Benchmark for Sr (Im-3m)

### Density
| source | value | notes |
|---|---|---|
| DFT (r2SCAN) | 2.612 g/cm³ | calculated |
| DFT (PBE) | 2.705 g/cm³ | calculated |
| DFT (PBEsol) | 2.848 g/cm³ | calculated |
| r²SCAN+rVV10 | 2.67 g/cm³ | calculated |
| measured | 2.52 g/cm³ | γ, bcc, high-temperature phase, actual measurement temperature unclear |

### Lattice constant a
| source | value | notes |
|---|---|---|
| DFT (PBE) | 4.756 Å | calculated |
| DFT (PBEsol) | 4.675 Å | calculated |
| DFT (r2SCAN) | 4.812 Å | calculated |
| measured | 4.85 Å | γ, cI2 |
| measured | 4.84 Å | γ, bcc, above 605 C |